When the reaction GeH4(g) + H* → GeH3* + H2(g) (exchange with a surface group; the molecule's Ge atom gives one of its own H atoms to the leaving group, and takes the surface's) at a surface Si atom on hydrogen-passivated silicon (110) surface (1.25 nm² cell) is calculated with r2SCAN+rVV10 (remark: not checked against measurements), the adsorption energy before reaction (negative if bound) is -0.15 eV, the reaction energy (from the separated reactants to the separated products) is -0.22 eV, the reaction energy (from the separated reactants to the adsorbed products, before desorption) is -0.25 eV and the desorption energy of the gaseous product is 0.03 eV. We ran RPBE//r2SCAN+rVV10 on the ligand transfer F* + Si(CH3)4 → CH3* + SiF(CH3)3, which hands CH3 to a top Si atom (originally bonded to 3 O and 1 F) on α-cristobalite SiO2(101) at a surface fluorine density of 4.9 nm⁻² (1.63 nm² cell) (remark: not checked against measurements) and found that its adsorption energy before reaction (negative if bound) is 0.23 eV, its reaction energy (from the separated reactants to the separated products) is -0.23 eV, its reaction energy (from the separated reactants to the adsorbed products, before desorption) is -0.02 eV and its desorption energy of the gaseous product is -0.21 eV.